DFT results

Within DFT-r2SCAN, CsCu₅P₂Pd (space group P4/mmm) is found to have a modulus of elasticity in shear of 25 GPa and a Young's modulus of 65 GPa.

A (101̄0)-oriented surface of LiNi₅Sn₃ (space group P6₃22) was studied in DFT-r2SCAN, where its γ_surf equals 0.94 J m⁻².

Within DFT-r2SCAN, CuKO₁₂U₂V₂ (space group Pc) is found to have a ΔEf of -2.70 eV per atom.

Within PBEsol+U, double perovskite IrLa₂MgO₆ is found to have a high-frequency dielectric constant of 6.57, a lowest optical phonon frequency at Γ of 79 cm^-1 and a highest Γ-point phonon frequency including LO–TO splitting of 692 cm^-1.

Al₁₆Hf₆Pd₅Ru₂ (space group I4/mmm) was studied in DFT-r2SCAN, where its magnetization M equals 0.00 Bohr magnetons per atom.

Within DFT-HSE06, IO₅V (space group P2₁) is found to have a computed direct band gap of 3.75 eV.

Within DFT-r2SCAN, CaN₃SiTi₄ (space group Pmma) is found to have a ΔEf of -1.28 eV per atom.

Within the study of a molecule's splitting in DFT (r²SCAN, on a path from the gas that only a learned potential relaxed), a (111)-oriented surface of ordered BaSr₁.₅Ca₀.₅SiO₅ (space group Cmcm) (remark: on (111)) is found to have an energy barrier for dissociating gaseous H₂ on the surface (r²SCAN) of 0 eV.

Within DFT-r2SCAN, GeIn₁₄Mg₉S₃₂ (space group R3m) is found to have a magnetization M of 0.00 Bohr magnetons per atom.

Within DFT-r2SCAN, P-phase sodium niobium oxide (space group Pbcm) (element: Na) is found to have a binding energy Eb of the least strongly bound sodium atom of 4.87 eV, an extraction voltage of the most weakly bound Na atom of 4.87 V, a volume occupied by the most loosely bound sodium atom of -0.5 Å^3, a change in total magnetization of the cell upon extraction of one sodium atom of 1 μ_B and a potential at which sodium deinsertion begins of 4.87 V.

B₂C₂Mg (space group Cmce) was studied in r²SCAN+rVV10, where its bulk modulus B equals 167 GPa.

Within r²SCAN+U, O₄₉Ta₂Ti₂₂ (space group Pm) is found to have a modulus of elasticity in shear of 61 GPa and a Young's modulus of 165 GPa.

Pt₃S₄Se₂ (space group P3m1) (start: r²SCAN) was studied in GW (G0W0@r²SCAN), where its computed band gap equals 0.79 eV.

Li6Zr2O7 (space group C2/c) was studied in DFT-r2SCAN, where its ρ equals 3.57 g/cm^3, its energy relative to competing phases equals -14 meV atom⁻¹ and its cohesive energy (E_coh) equals 5.49 eV per atom.

Within DFT-r2SCAN, CoCu₂Ti (space group Pmmn) is found to have a volume of 12.1 Å3/atom.

alpha-NaFeO2-type HfN₂Sr was studied in DFT-HSE06, where its ΔEf equals -1.43 eV per atom.